Computed values

At the r²SCAN level, YWO₄Br (C2/m) shows a number of electrons in occupied 4p states per Br atom of 5.5 and a VBM-referenced center of mass of the occupied Br 4p partial DOS of -1.41 eV.
At the r²SCAN+U level, Cs₂Co₂PaO₆ (P2₁/m) shows a number of electrons in occupied 5p states per Cs atom of 5.9, a VBM-referenced center of mass of the occupied Cs 5p partial DOS of -7.54 eV, a number of electrons in occupied 3d states per Co atom of 7.0, a VBM-referenced center of mass of the occupied Co 3d partial DOS of -3.99 eV, a number of electrons in occupied 6d states per Pa atom of 1.7 and a VBM-referenced center of mass of the occupied Pa 6d partial DOS of -3.62 eV.
At the r²SCAN level, Sc₆SiAs₂Te₃ (C2/m) shows a number of electrons in occupied 3d states per Sc atom of 1.8, a barycentre of the filled part of the Sc 3d band referenced to the Fermi energy of -2.78 eV, a number of electrons in occupied 3p states per Si atom of 3.4, a barycentre of the filled part of the Si 3p band referenced to the Fermi energy of -2.13 eV, a number of electrons in occupied 4s states per As atom of 1.6 and a barycentre of the filled part of the As 4s band referenced to the Fermi energy of -11.45 eV.
According to r²SCAN+U, Mg2CrSbO6 (P21/m) has a number of electrons in occupied 2p states per O atom of 5.2 and a VBM-referenced center of mass of the occupied O 2p partial DOS of -3.56 eV.
At the r²SCAN level, YRuIr₂B (P4/mmm) shows a number of electrons in occupied 2p states per B atom of 2.6 and a barycentre of the filled part of the B 2p band referenced to the Fermi energy of -5.00 eV.
According to r²SCAN, beta-La2WO6 (P212121) has a number of electrons in occupied 2p states per O atom of 4.8 and a VBM-referenced center of mass of the occupied O 2p partial DOS of -1.95 eV.
According to r²SCAN+rVV10, TaP₂Se₆ (R3) has a number of electrons in occupied 5d states per Ta atom of 3.7, a barycentre of the filled part of the Ta 5d band referenced to the Fermi energy of -3.62 eV, a number of electrons in occupied 3p states per P atom of 3.0, a number of electrons in occupied 4p states per Se atom of 4.3 and a barycentre of the filled part of the Se 4p band referenced to the Fermi energy of -3.54 eV.
At the r²SCAN level, La₂CoB₁₀ (Pbam) shows a number of electrons in occupied 5d states per La atom of 1.8, a barycentre of the filled part of the La 5d band referenced to the Fermi energy of -4.25 eV, a number of electrons in occupied 4f states per La atom of 0.2, a barycentre of the filled part of the La 4f band referenced to the Fermi energy of -2.53 eV, a number of electrons in occupied 3d states per Co atom of 7.7 and a barycentre of the filled part of the Co 3d band referenced to the Fermi energy of -2.25 eV.
At the r²SCAN level, La2GeO4(CO3) (P-1) shows a number of electrons in occupied 5d states per La atom of 1.1, a VBM-referenced center of mass of the occupied La 5d partial DOS of -3.01 eV, a number of electrons in occupied 4f states per La atom of 0.2, a VBM-referenced center of mass of the occupied La 4f partial DOS of -1.95 eV, a number of electrons in occupied 4s states per Ge atom of 0.5 and a VBM-referenced center of mass of the occupied Ge 4s partial DOS of -6.58 eV.
According to r²SCAN, EuPtSi (P2₁3) has a number of electrons in occupied 3p states per Si atom of 2.8 and a barycentre of the filled part of the Si 3p band referenced to the Fermi energy of -3.31 eV.
According to r²SCAN, LaRhAu₂ (C2/c) has a number of electrons in occupied 5d states per Au atom of 9.6 and a barycentre of the filled part of the Au 5d band referenced to the Fermi energy of -4.54 eV.
At the r²SCAN+U level, TlCu₄F₇ (Immm) shows a number of electrons in occupied 6s states per Tl atom of 1.9, a barycentre of the filled part of the Tl 6s band referenced to the Fermi energy of -4.38 eV, a number of electrons in occupied 6p states per Tl atom of 0.4, a barycentre of the filled part of the Tl 6p band referenced to the Fermi energy of -5.51 eV, a number of electrons in occupied 3d states per Cu atom of 9.5 and a barycentre of the filled part of the Cu 3d band referenced to the Fermi energy of -3.01 eV.
At the r²SCAN level, Cs2BaOs3O12 (R-3m) shows a number of electrons in occupied 5p states per Cs atom of 5.9, a barycentre of the filled part of the Cs 5p band referenced to the Fermi energy of -7.64 eV, a number of electrons in occupied 5p states per Ba atom of 5.9, a barycentre of the filled part of the Ba 5p band referenced to the Fermi energy of -12.68 eV, a number of electrons in occupied 5d states per Os atom of 4.9 and a barycentre of the filled part of the Os 5d band referenced to the Fermi energy of -6.26 eV.
According to r²SCAN, YScHf (Cmcm) has a number of electrons in occupied 4d states per Y atom of 2.2, a barycentre of the filled part of the Y 4d band referenced to the Fermi energy of -0.99 eV, a number of electrons in occupied 3d states per Sc atom of 1.7, a barycentre of the filled part of the Sc 3d band referenced to the Fermi energy of -1.09 eV, a number of electrons in occupied 5d states per Hf atom of 3.2 and a barycentre of the filled part of the Hf 5d band referenced to the Fermi energy of -1.33 eV.
According to r²SCAN, Sc3RhPdGa3Ge (P-6) has a number of electrons in occupied 4s states per Ga atom of 1.2, a barycentre of the filled part of the Ga 4s band referenced to the Fermi energy of -6.69 eV, a number of electrons in occupied 4p states per Ga atom of 2.3, a barycentre of the filled part of the Ga 4p band referenced to the Fermi energy of -3.09 eV, a number of electrons in occupied 4s states per Ge atom of 1.3 and a barycentre of the filled part of the Ge 4s band referenced to the Fermi energy of -8.88 eV.
At the r²SCAN level, ordered Zr₀.₅Ti₁.₅As (I4mm) shows a number of electrons in occupied 4d states per Zr atom of 3.3, a barycentre of the filled part of the Zr 4d band referenced to the Fermi energy of -2.50 eV, a number of electrons in occupied 3d states per Ti atom of 3.0, a barycentre of the filled part of the Ti 3d band referenced to the Fermi energy of -1.56 eV, a number of electrons in occupied 4s states per As atom of 1.5 and a barycentre of the filled part of the As 4s band referenced to the Fermi energy of -12.11 eV.